Calculated properties

polar orthorhombic (Pca21) Hf0.5Zr0.5O2 with Te on 3.12% of the cation sites, stress-free, one quasi-random Zr16Hf15TeO64 cell, uniform polarization reversal with the polar and spacer layers swapping roles by r²SCAN+rVV10 (remark: another path to the same state is lower) → volume per cation site (at the transition state) 36.18 Å³, calculated band gap (at the transition state) 3.69 eV
wurtzite Al0.67Sc0.33N co-doped with Ca (2.08% of cation sites) and Hf (2.08% of cation sites), fully relaxed, one Al30Sc16HfCaN48 SQS, lowest unconstrained polarization switching pathway found for 48 f.u. by r²SCAN+rVV10 → volume per cation site (at the transition state) 22.26 Å³, c/a ratio (at the transition state) 1.253, calculated band gap (at the transition state) 1.92 eV
lanthanum and tantalum co-doped tetragonal-phase Hf0.5Zr0.5O2 (P42/nmc), at 12.5% and 12.5% of cation sites, respectively, no applied stress, one SQS realization with cell contents Hf12Zr12La4Ta4O64 by r²SCAN+rVV10 (remark: the tetragonal cell is distorted, and is tetragonal only on average; the atoms moved further after the cell was relaxed, which leaves some stress) → volume per cation site 34.72 Å³
cation-codoped polar orthorhombic ZrO2 containing Sc (3.12% of cation sites) and Nb (3.12% of cation sites), zero stress, one Zr30ScNbO64 SQS supercell, coherent switching, oxygen moving across the cation planes, Pbcm pathway by r²SCAN+rVV10 → volume per cation site (at the transition state) 32.92 Å³, calculated band gap (at the transition state) 3.77 eV
wurtzite Al0.83Sc0.17N alloyed with Gd at 2.08% of the cation sites, fully relaxed, one Al39Sc8GdN48 SQS, lowest unconstrained polarization switching pathway found for 48 f.u. by r²SCAN+rVV10 (remark: 4f levels left out) → volume per cation site (at the transition state) 22.53 Å³, c/a ratio (at the transition state) 1.581, calculated band gap (at the transition state) 3.56 eV
tetragonal Hf0.5Zr0.5O2 (P42/nmc) with cation sites 3.12% occupied by Ge and O sites 1.56% vacant, uncompensated, no applied stress, one SQS realization with cell contents Zr16Hf15GeO63 by r²SCAN+rVV10 (remark: the tetragonal cell is distorted, and is tetragonal only on average; the atoms moved further after the cell was relaxed, which leaves some stress) → volume per cation site 33.25 Å³
In-doped wurtzite AlN with In on 8.33% of cation sites, filling adjacent (0001) planes one after another, σ = 0, Al44In4N48 cell, uniform +P → layered hexagonal → −P switching by r²SCAN+rVV10 → volume per cation site (at the transition state) 20.28 Å³, c/a ratio (at the transition state) 1.272, calculated band gap (at the transition state) 3.28 eV
layered hexagonal GaN (held flat) where O fills 6.25% of the anion sites and compensating vacancies fill 2.08% of the cation sites, σ = 0, Ga47N45O3 supercell by r²SCAN+rVV10 → volume per cation site 22.09 Å³, c/a ratio 1.415